DFT results

Crystal  Space group  Method  Remark  Energy of mixing from Sc2Ge2O7 and Sc2Sn2O7 in the C2/m structure [meV/atom]
Sc$_{2}$SnGeO$_{7}$  #8  sX-LDA  doubtful: it includes the strain energy of another functional's geometry  -0.285